GGA-PBEsol predicts that the (100) surface plane of orthorhombic SnGeSSe [No. 59] (4.0 Å thick film) has an ionization energy of 4.87 eV.
r²SCAN+D3(BJ) gives Se replacing Te (6-fold site) in hexagonal Sb$_2$Te (1 of 12 replaced) a cell length a of 4.292 angstrom, a c of 17.79 angstrom, a mean distance between the dopant and its 6 nearest neighbours of 3.074 angstrom and a relative change in volume per atom of -0.562 %.
r2SCAN meta-GGA gives the (110) surface plane of orthorhombic HfTa$_3$Si$_2$ [No. 42] (8.8 Å thick film) an E$_{surf}$ of 2.51 J m⁻².
r2SCAN meta-GGA predicts that Te substituting for As in rock-salt InAs [Fm-3m] (1 in 16) has an energy of substitution of -0.44 eV.
HSE06 hybrid DFT gives the (100) surface plane of orthorhombic CaCu$_2$O$_3$ [No. 59] (4.1 Å thick film) a calculated bandgap energy of 1.11 eV.
r2SCAN meta-GGA gives Lu substituting for Y in Y2CoIn8 [Cmmm] (1 in 6) a cell length a of 6.436 angstrom, a b of 6.468 angstrom, a c of 12.06 angstrom, a mean distance between the dopant and its 12 nearest neighbours of 3.216 angstrom and a relative change in volume per atom of -0.429 %.
r2SCAN meta-GGA predicts that Hf replacing Zr (site 2 of 2) in hexagonal Zr$_4$GaN$_2$S [No. 187] (1 of 16 replaced) has a density of electronic states g(E) within roughly 0.4 eV on either side of the Fermi level of 0.385 states/eV per atom.
GGA-PBEsol predicts that trigonal Ta$_2$Mo$_2$CN [No. 164] has a calculated bandgap energy of 0.00 eV.
HSEsol predicts that the (101) surface plane of tetragonal Rb$_2$TeAt$_6$ [No. 87] (20.2 Å thick film) has an ionization energy of 5.94 eV.
GGA-PBEsol predicts that a neutral vacant S site (site 2 of 2) in monoclinic Mg$_3$S$_2$Se [No. 9] (48-atom supercell, elemental reference states) has a ΔE$_f$ of 4.17 eV.
GGA-PBEsol gives the (001) surface plane of cubic Ta$_4$InSe$_4$S$_4$ [No. 216] (15.6 Å thick film) a workfunction of 4.65 eV.
HSE06 hybrid DFT gives tetragonal CaCu$_2$P$_2$ [No. 139] a density of electronic states g(E) within roughly 0.4 eV on either side of the Fermi level of 0.175 states/eV per atom.